First-principles data

[MACE-MPA-0 (machine-learned potential)] HfTaC2 (Cm), (001)-plane biaxial strain: -3%: strain energy = 51.25 meV/atom, average in-plane stress (σxx + σyy)/2 (tensile > 0) = -24.32 GPa